First-principles data

formula; symmetry; case; functional; remark; result; experimental value
cubic diamond (carbon); -; -; GW (G₀W₀@PBE); -; calculated E_g^dir 7.442 eV; smallest direct gap = 7.5 eV (diamond, approximate)
CaAl₂Si₂; P3̄m1; +3% biaxial strain parallel to (0001); PBEsol+D3; -; "density of states N(E) averaged over approximately E_F ± 0.2 eV 0.185 states/eV per atom; energy relative to the unstrained structure 17.96 meV per atom; average in-plane normal stress (+ tensile, − compressive) 4.310 GPa"; -
Hf₃Sn₃N₈; R3̄m; -; MACE-MPA-0 (machine-learned potential); -; lowest q = 0 optical phonon frequency ν_opt (minus sign if imaginary) 42.53 1/cm; -
cubic strontium zirconium oxide; Pm3̄m; -; GW (G₀W₀@LDA); -; calculated band-gap energy 5.1 eV; -
NbTi3O8; P2/m; +0.5% biaxial strain in the (010) plane; DFT-PBEsol; doubtful; density of states N(E) averaged over approximately E_F ± 0.4 eV 0.318 states/eV per atom; -
Ti3AlO6; R3; -; GFN1-xTB (tight binding); -; atomic volume 10 Å3/atom; -
CoC₂N₂S₂; -; atomically thin sheet; HSE03; -; calculated band-gap energy 1.6 eV; -
alpha-quartz BeF2; P3121; -; DFT-PBE; doubtful; direction-averaged hole mass m_h (harmonic mean) 6.444 m_0; -